compound	case	method	remark	quadrupole coupling C_Q of ⁷¹Ga [MHz]	field-gradient asymmetry η
In-Ga-Zn oxide (amorphous, 1:1:2 metal atomic ratio)	Ga atom (bonded to 4 O at 1.84 to 1.88 Å), defect-free, quenched sample 6	r2SCAN meta-GGA	such values missed their lab check; a learned potential made the glass; the sign means little, as η is near 1	-10.6	1